DFT results

- SiO₂(101) (α-cristobalite, 4.9 single silanols/nm²), band of the O-H stretch of weakly hydrogen-bonded OH bonded to Si (3 modes per cell) at the reacting site after the step O-MoCl4* + BEt3 → O-MoEtCl3* + BEt2Cl (earlier: MoCl5 binds at O-H and loses Cl as HCl), 1.6 nm² per periodic cell: rev-vdW-DF2 (remark: the product may have lower forms) average length of the stretching bonds 0.976 Å